DFT results

Cu2BiSbS4 in P21/m (-2.4% uniaxial strain along [010]) was studied in DFT-PBE, where its mean atomic volume equals 21.7 Å³ per atom.
Co₂NiSi₆ in I4/mmm, No. 139 (uniaxial strain ε = -1% along [100]) was studied in MACE-MPA-0 (machine-learned potential), where its mean atomic volume equals 13.0 Å³ per atom.
Within DFT-PBE, FHZr₂ in P4̄m2, No. 115 (at 6 GPa) is found to have a mean atomic volume of 13.9 Å³ per atom.
NbO₈TaW₂ in Pm, No. 6 was studied in DFT-PBEsol, where its mean atomic volume equals 11.3 Å³ per atom.
ordered Hf₀.₅Ti₀.₅N in P4/mmm, No. 123 (at 2 GPa) was studied in SCAN, where its mean atomic volume equals 10.5 Å³ per atom.
Within DFT-PBEsol, C₂SiTi in P3m1, No. 156 is found to have a mean atomic volume of 11.6 Å³ per atom.
Within SevenNet-l3i5 (machine-learned potential), I₂K₂Na₂O in I4/mmm, No. 139 is found to have a mean atomic volume of 32.4 Å³ per atom.
PtNiGeSi in P4mm was studied in SevenNet-0 (machine-learned potential), where its mean atomic volume equals 14.1 Å³ per atom.
SSeW in P3m1, No. 156 was studied in PBE+D3(BJ), where its mean atomic volume equals 18.6 Å³ per atom.
Within DFT-PBEsol, Al₂NiPt in P2₁, No. 4 (biaxially strained by -0.8% in the (010) plane) is found to have a mean atomic volume of 13.2 Å³ per atom.
BIn₂Sb₃ in Imm2, No. 44 (uniaxial strain ε = -1.2% along [001]) was studied in PBE+D3(BJ), where its mean atomic volume equals 28.4 Å³ per atom.
CaHfO2Se in Amm2 (at 10 GPa) was studied in PET-OMat-S+D3(BJ) (machine-learned potential), where its mean atomic volume equals 16.4 Å³ per atom.
CoNiO₆Sr₂ in P4/mmm, No. 123 (biaxially strained by -1.2% in the (100) plane) was studied in DFT-PBEsol, where its mean atomic volume equals 10.7 Å³ per atom.
AlB₂Ga₃N₆ in Cm, No. 8 (at 2.5 GPa) was studied in PET-MAD-S 1.6+D3(BJ) (machine-learned potential), where its mean atomic volume equals 11.7 Å³ per atom.
Within PET-MAD-S 1.6 (machine-learned potential), hexagonal Co2Ge in P63/mmc (at 20 GPa) is found to have a mean atomic volume of 10.2 Å³ per atom.
Within PET-OMat-S (machine-learned potential), TiMoN in I-4m2 (+1.6% biaxial strain in the (001) plane) is found to have a mean atomic volume of 12.4 Å³ per atom.
Within DFT-PBEsol, Al₄FeHgSe₈ in F4̄3m, No. 216 (biaxially strained by +1.5% in the (001) plane) is found to have a mean atomic volume of 22.0 Å³ per atom.
ordered Cd₀.₅Zn₀.₅S in P4̄m2, No. 115 was studied in MACE-MPA-0+D3(BJ) (machine-learned potential), where its mean atomic volume equals 22.2 Å³ per atom.
Within MACE-MPA-0 (machine-learned potential), Bi₅Sb₃ in R3m, No. 160 (at 4.5 GPa) is found to have a mean atomic volume of 30.4 Å³ per atom.
K2NiF4-type F₄K₂Mn (uniaxial strain ε = +1.5% along [110]) was studied in DFT-PBEsol, where its mean atomic volume equals 16.4 Å³ per atom.
IrMn₆N₂Ni in P4/mmm, No. 123 was studied in DFT (LDA), where its mean atomic volume equals 9.8 Å³ per atom.
Hf₂O₆PbSr in Amm2, No. 38 was studied in DFT-PBE, where its mean atomic volume equals 14.5 Å³ per atom.
Within DFT-PBEsol, Zr4Ni4GeSi3 in Pm is found to have a mean atomic volume of 14.8 Å³ per atom.
PbSSe₂Zn₂ in P3̄m1, No. 164 was studied in revPBE, where its mean atomic volume equals 22.1 Å³ per atom.